Calculations on CrB-type CaSi (space group Cmcm) with DFT (r2SCAN) (remark: doubtful) yield a mean carrier speed at the Fermi energy of 3.671 10⁵ m/s.
Calculations on VTaC (space group P3m1) with DFT-PBEsol (remark: doubtful) yield a mean carrier speed at the Fermi energy of 2.430 10⁵ m/s.